## Mo2RhNi in Pmmm, (110) surface, 8.8 Å film
HISS results
calculated bandgap energy: 0.00 eV

## LaZn4Ga2 in P2/m
hybrid DFT (HSE06) results
calculated bandgap energy: 0.00 eV